{"compound": "NaLuSSe", "space_group": "I41md, tetragonal", "system": "neutral Na-on-Lu antisite defect (NaLu), supercell size: 32 atoms, reference: pure elements", "method": "r2SCAN meta-GGA", "formation energy E_f [eV]": 5.58}
{"compound": "Zn3Mg4O7", "space_group": "C2/m, monoclinic", "system": "(100)-oriented surface, thickness t = 9.5 Å", "method": "MACE-MPA-0 (machine-learned potential)", "E_surf [J m-2]": 1.11}
{"compound": "rhombohedral elemental antimony", "space_group": "R-3m, rhombohedral", "system": "(0001)-oriented surface, thickness t = 11.0 Å", "method": "DFT (PBEsol)", "average nearest-neighbor distance ⟨d_NN⟩ [Å]": 2.922, "separation of the film's two opposite outermost atomic planes [Å]": 8.922, "shortest interatomic distance [Å]": 2.918}
{"compound": "B20 RuGe", "space_group": "P213", "system": "(001) surface, 4.8 Å film", "method": "LAK", "electron work function [eV]": 4.58}